{"compound": "NiCu3Al2", "space_group": "P-3m1", "method": "HSE06", "density of states within about 0.2 eV of the Fermi energy [states/eV per atom]": 0.369}